Crystal & Space group & Functional & Remark & net spin moment [μB/atom] \\
\hline
tetragonal ThPdGa$_{5}$ & P4/mmm & DFT-r2SCAN & - & 0.00 \\
Cu16Cd7CrSn8Te16S16 & Fmm2 & r2SCAN+rVV10 & the magnetic order is undecided & 0.06 \\
Au3F8 & P21/c & r2SCAN+rVV10 & the magnetic order is undecided & 0.09 \\
cubic Nd$_{2}$InTe & Fm$\bar{3}$m & DFT-r2SCAN & 4f moments left out; the magnetic order is undecided & 0.03 \\
tetragonal Nb$_{4}$VZnSb$_{2}$ & I4/mcm & DFT-r2SCAN & - & 0.00 \\
orthorhombic Y$_{2}$Si$_{3}$ & Imm2 & DFT-r2SCAN & - & 0.00 \\
monoclinic Sr$_{4}$UN$_{4}$ & C2/m & r2SCAN+rVV10 & - & 0.00 \\
cubic Be$_{15}$MnS$_{16}$ & I$\bar{4}$3m & DFT-r2SCAN & the magnetic order is undecided & 0.16 \\
trigonal diindium trisulfide & - & r2SCAN+rVV10 & - & 0.00 \\
rhombohedral Sc$_{2}$CS & R$\bar{3}$m & DFT-r2SCAN & - & 0.00 \\
Li5Ni5Sn2O12 & C2 & DFT-HSE06 & - & 0.00 \\
tetragonal Cu$_{2}$InBSe$_{4}$ & I$\bar{4}$2m & r2SCANh & - & 0.00 \\